{"formula": "α-cristobalite SiO2(101) with 4.9 single silanols per nm²", "case": "reaction Ta-O-H* + SiH(NMe2)3 → Ta-O-SiH(NMe2)2* + HNMe2 (next cycle's ligand exchange; following O-H* + TaCl5 → O-TaCl4* + HCl and then O-TaCl4* + H2O → O-TaCl3(OH)* + HCl and then O-TaCl3(OH)* + H2O → O-TaCl2(OH)2* + HCl and then O-TaCl2(OH)2* + H2O → O-TaCl(OH)3* + HCl and then O-TaCl(OH)3* + H2O → O-Ta(OH)4* + HCl; the grafted Ta is bonded to one O and one OH of the surface), 1.63 nm² cell", "xc": "HSE06-D3(BJ)//r2SCAN+rVV10 with a ωB97M-V cluster correction", "remark": "r2SCAN+rVV10 missed its lab check on barriers; a barrierless path may exist; a higher saddle may lie on the way; the saddle covers only a later part of the step; the saddle covers only part of the step", "reverse barrier (from the adsorbed products) [eV]": 0.56}
{"formula": "Ge_2O≡Ge dangling bond near the Ge(001)/Al2O3 interface", "case": "0.3 Å into the Ge from interface 2, the lower (001) face of Ge against Al2O3, total charge 0, reaction: Ge-H → bare Ge + H on a nearby anion", "xc": "HISS", "remark": "one path at one site in one model; the products have a lower arrangement; not checked against measurements", "reverse barrier [eV]": 0.42, "reaction energy (final less initial state) [eV]": 0.14}
{"formula": "normal Si-Si bond in the near-interface region of SiO2 on (001)-oriented Si (model 3)", "case": "1.6 Å into the Si from interface 1, total charge 0, reaction: Si-Si + H2S → Si-SH + H-Si", "xc": "RPBE", "remark": "one path at one site in one model; an end point may not be fully relaxed; more than one step, with one saddle converged; the products have a lower arrangement; not checked against measurements", "reverse barrier [eV]": 0.94}
{"formula": "Si₂Ge≡Ge• centre near the SiO2/relaxed Si0.75Ge0.25(001) interface", "case": "0.9 Å into the Si0.75Ge0.25 from interface 1, total charge +1, reaction: Ge-H → bare Ge + H in a nearby bond", "xc": "r²SCAN", "remark": "one path at one site in one model; the products have a lower arrangement; the same calculation in HSE06 missed its lab check", "reverse barrier [eV]": 0.30}
{"formula": "β-Si3N4(0001) terminated with 6.0 NH2/nm² and 6.0 NH/nm²", "case": "etch step (*N)2(*NH)SiF + HCl(g) → (*N)(*NH)SiClF + *NH (HCl breaking the Si-N back bond (to *N)), A = 1.50 nm² per surface cell", "xc": "ωB97M-V//r2SCAN+rVV10", "remark": "r2SCAN+rVV10 missed its lab check on barriers; a higher saddle may lie on the way; the saddle covers only a later part of the step; the saddle covers only part of the step", "reverse barrier [eV]": 0.25}
{"formula": "bare HfO2(-111) in the monoclinic phase", "case": "reaction Hf(NEtMe)4 → Hf(NEtMe)3* + NEtMe* (dissociative adsorption), lateral cell area of 1.31 nm²", "xc": "rev-vdW-DF2//r2SCAN+rVV10", "remark": "r2SCAN+rVV10 missed its lab check on barriers; a higher saddle may lie on the way; a lower path may exist; crowded by its periodic images; the saddle covers only a later part of the step; the saddle covers only part of the step", "reverse barrier [eV]": 0.51}
{"formula": "hydroxylated wurtzite ZnO(0001), with 5.6 bridging OH per nm²", "case": "etch step *Zn + *OH + HF(g) + NH3(g) → *Zn-F + H2O(g) + NH3(g) (HF turning OH into H2O, with NH3 as the proton's relay), 1.08 nm² cell", "xc": "RPBE//r2SCAN+rVV10", "remark": "not checked against measurements; a higher saddle may lie on the way; a lower path may exist; the polar slab has an unscreened field; the saddle covers only a later part of the step; the saddle covers only part of the step", "reverse barrier (from the adsorbed products) [eV]": 0.36}
{"formula": "a regular Hf-O bond near the interface of HfO2 on GaAs(110)", "case": "1.8 Å into the amorphous HfO2 from interface 1, the upper (110) face of GaAs against HfO2, total charge 0, reaction: Hf-O + H2 → Hf-H + H-O", "xc": "HSE06", "remark": "one path at one site in one model; the products have a lower arrangement; not checked against measurements", "reverse barrier [eV]": 0.34}